{"formula": "pristine Mo(110)", "case": "reaction Hf(NMe2)4 → Hf(NMe2)3* + NMe2* (Hf(NMe2)4 = tetrakis(dimethylamido)hafnium), lateral cell area: 1.12 nm²", "xc": "optB88-vdW//r2SCAN+rVV10", "remark": "r2SCAN+rVV10 missed its lab check on barriers; a higher saddle may lie on the way", "activation barrier (from the adsorbed state) [eV]": 0.50, "transition-state energy (relative to the separated reactants) [eV]": -2.76}
{"formula": "aqueous cleavage of the Si-O bond of Si(C2H5)(OH)2-OSiH3 (a cluster model of a low-k film or a silane's monolayer) by H3PO4", "case": "3 added explicit waters, c(etchant) = 1 mol/L, associative path instead of the lowest path located", "xc": "r2SCAN-D4/SMD//B3LYP-D4", "remark": "this method missed its lab check", "Gibbs energy barrier at 25 °C (largest rise from the reactants or any minimum reached first) [kJ/mol]": 74.5}
{"formula": "amorphous Ga-Zn mixed oxide with a molar Ga-to-Zn ratio of 1:5", "case": "O atom (bonded to 2 Ga and 2 Zn; 3.05 Å from the defect) at an O vacancy holding one H (charge -1; as H on metal; the missing O was bonded to 1 Ga and 3 Zn; nearest metals Zn at 1.4 Å, Zn at 1.9 Å, Zn at 2.0 Å, Ga at 2.3 Å and Zn at 3.3 Å)", "xc": "LAK on r2SCAN geometries", "remark": "such values missed their lab check; a learned potential made the glass; it may ionize in a larger cell; metals trap two of the electrons, and in HSE06 such forms are almost never as stable as charge +1", "quadrupole coupling C_Q of ¹⁷O [MHz]": 2.71}
{"formula": "the gas-phase ion-pair formation e⁻ + TaMeCl2 → TaCl2⁺ + CH3⁻ + e⁻", "xc": "ωB97M-V//ωB97X-D3(BJ)", "remark": "not checked against measurements; a ground state's spin is unsure", "thermochemical threshold energy at 0 K [eV]": 10.78}
{"formula": "adsorbed CF2 on a bare monoclinic HfO2 (001) surface", "case": "coverage 0.95 per nm², reacted: split into CF (on Hf and O) and F (on Hf), 1 C-F bond opened", "xc": "r2SCAN+rVV10", "remark": "not checked against measurements; the surface is metastable, as it has a lower form", "reactive adsorption energy from the gas (negative if exothermic) [eV]": -4.53}
{"formula": "TiCl4 adsorbate on a clean GaN(10-10) substrate", "case": "adsorbed without dissociation, 1.01/nm²", "xc": "RPA@PBEsol//r2SCAN+rVV10", "remark": "not checked against measurements; partly dissociated, with a bond stretched by over 18%", "adsorption energy (negative if bound) [eV]": -3.27}
{"formula": "(0001) surface of β-Si3N4 bearing 6.0 NH2 and 6.0 NH per nm², after 4.0 NH2 per nm² were replaced by Br", "case": "lateral cell area of 1.50 nm²", "xc": "r2SCAN+rVV10", "shift of the vacuum level from the unmodified surface (against the potential deep in the slab) [eV]": 1.67}
{"formula": "bare In0.5Ga0.5As(110)", "case": "etch step HF(g) → F (on 1 In) + H (on 1 As) (HF splitting its H-F bond, starting over In and As), 1.46 nm² cell", "xc": "RPBE//r2SCAN+rVV10", "remark": "not checked against measurements; the alloy is an ordered stand-in", "adsorption energy before reaction (negative if bound) [eV]": -0.26, "reaction energy (from the separated reactants to the product) [eV]": -0.20, "energy of the same dissociation (from the separated reactants to its lowest product found, which may be bonded otherwise than in the equation) [eV]": -0.30}
{"formula": "aqueous-phase [GaCl3(OH)]−", "case": "tetrahedral, S = 0", "xc": "B3LYP-D4/C-PCM with no outer waters", "shortest bond length from Ga to Cl [Å]": 2.224, "longest bond length from Ga to Cl [Å]": 2.231, "bond length from Ga to hydroxide [Å]": 1.842}
{"formula": "pair of neutral N and Mo atoms in vacuum", "case": "lowest state found, a positive value means Mo is the positive end of the dipole", "xc": "scalar-relativistic r2SCAN", "dipole moment (0.45 Å apart) [D]": 0.34, "dipole moment (0.5 Å apart) [D]": -0.25, "dipole moment (0.6 Å apart) [D]": -0.74, "dipole moment (0.7 Å apart) [D]": 0.19, "dipole moment (0.8 Å apart) [D]": 0.49, "dipole moment (0.9 Å apart) [D]": -2.87}
{"formula": "wurtzite aluminum nitride", "case": "cerium at the aluminum position, +1 charge state, 1 × 10²⁰ defects per cm³, at 300 K within the relaxation time approximation, excluding scattering by free carriers", "xc": "HSE06 (partly with r2SCAN force constants) + T-matrix and Boltzmann transport", "remark": "the same calculation in r2SCAN missed its lab check on dopants that give free carriers; the defect's scattering is probably a little low", "phonon frequency (below which 50% of the heat is carried) [THz]": 6.7, "phonon mean free path (below which 50% of the heat is carried) [nm]": 52}
{"formula": "hydroxyl-covered (0001) face of alpha-Al2O3 bearing 15.3 bridged OH groups per square nanometre", "case": "O atom (in a molecule with no bond to the surface; bonded to H and C; accepting an H bond from O, donating an H bond to O) of intact adsorbed acetylacetone (enol), at a coverage of 0.73/nm²", "xc": "r2SCAN ΔSCF on r2SCAN+rVV10 geometries", "core-level O 1s binding energy (from the vacuum level of the adsorbate-free surface, calibrated to one measured line) [eV]": 537.99, "core-level O 1s binding-energy shift (relative to the substrate's own line) [eV]": 3.75, "initial-state part of the O 1s shift (relative to the substrate's own line) [eV]": 3.16, "final-state (screening) part of the O 1s shift (relative to the substrate's own line) [eV]": 0.59}
{"formula": "(Nd, Ta) co-doped rutile TiO2 with 1 Nd and 1 Ta on Ti sites in 8 formula units", "case": "lowest-energy arrangement identified, unstressed, P1, a ≤ b in the ideal rutile setting, single-domain constant-strain response at 0 K", "xc": "LDA", "remark": "the same calculation in r2SCAN+rVV10 missed its lab check; functionals give different forms of the rutile cell; the cell is polar, so this may be a frozen ferroelectric's response; undoped rutile TiO2 comes out much too soft", "permittivity between fields of ±1 MV/cm (along c)": 111, "polarization induced by 1 MV/cm (along c, in the stiffer sense) [μC/cm²]": 8.43, "energy density stored at 1 MV/cm (along c, in the stiffer sense) [J/cm³]": 3.96, "polarization induced by 1 MV/cm (along c, in the softer sense) [μC/cm²]": 11.13, "energy density stored at 1 MV/cm (along c, in the softer sense) [J/cm³]": 5.54}
{"formula": "WS2 monolayer on a polar CuInP2Se6 monolayer", "case": "WS2 (2×2) on the copper side of the polar monolayer (1×1), the latter strained to match and polarized toward the interface", "xc": "rev-vdW-DF2", "remark": "not checked against measurements", "valence band maximum relative to the vacuum above [eV]": -5.522, "conduction band minimum relative to the vacuum above [eV]": -4.464}
{"formula": "amorphous In-Ga-Zn oxide (In:Ga:Zn = 4:1:1)", "case": "O atom (of a hydroxyl; neighbours In at 2.17 Å (which has 5 O), In at 2.24 Å (6 O), In at 2.33 Å (6 O); H at 0.977 Å; 0.98 Å from the defect) at interstitial H (charge +1; as a hydroxyl; nearest metals In at 2.5 Å, In at 2.6 Å, In at 2.8 Å, Ga at 3.1 Å and In at 3.1 Å)", "xc": "r²SCAN", "remark": "such values missed their lab check; a learned potential made the glass", "quadrupole coupling C_Q of ¹⁷O [MHz]": -5.96, "field-gradient asymmetry η": 0.45}
{"formula": "wurtzite GaN alloyed with Sc at 29.2% of the cation sites", "case": "stress-free, single Ga34Sc14N48 special quasirandom structure, collective polarization reversal through the hexagonal-BN-like intermediate", "xc": "GGA-PBEsol", "remark": "not checked against measurements", "switching barrier [meV per formula unit]": 215.6, "energy of the reversed state relative to the start, with the dopants left in place [meV per formula unit]": 1.0}